Simulation summary

Pd2NCl in P-4m2
functional: DFT-PBEsol
C44: 10.70 GPa
Voigt-Reuss-Hill Poisson ratio ν_VRH: 0.407
polycrystalline P-wave velocity: 4.625 km/s
transverse acoustic velocity vT in polycrystalline form: 1.828 km/s
θD from the mean sound velocity: 250.8 K

Ti2Nb3N5 in P-6m2, -0.8% biaxial strain in the (0001) plane
functional: DFT (LDA)
mean density of states in a window of roughly ±0.2 eV centred on EF: 0.478 states/eV per atom
energy relative to the unstrained structure: 3.181 meV/atom
half-trace of the in-plane stress tensor (compression negative): -6.151 GPa

HfZrTi2O8 in Pm, +1.5% shear strain between [001] and [010]
functional: MACE-MPA-0 (machine-learned potential)
energy relative to the unstrained structure: 0.566 meV/atom
τ_shear: 0.626 GPa

Ba2SnGeSe4, sheet, on the lattice of Ba2SnGeS4
functional: vdW-DF-cx
calculated electronic band gap: 0.2 eV

ordered AlAs0.5Sb0.5 in R3m
functional: DFT (LDA)
formation energy: -0.3 eV per atom

TaTi2VSi4 in Pmmm
functional: PET-OMat-S (machine-learned potential)
formation energy: -0.4 eV per atom

lead hafnium titanium oxide (Pb2HfTiO6) in Pmm2, +0.8% biaxial strain in the (001) plane
functional: DFT-PBE
energy relative to the unstrained structure: 0.975 meV/atom
half-trace of the in-plane stress tensor (compression negative): 1.521 GPa

HgBe3S2Se2 in P3m1
functional: SevenNet-0 (machine-learned potential)
lowest ω_opt(Γ) (< 0 if imaginary): 35.99 1/cm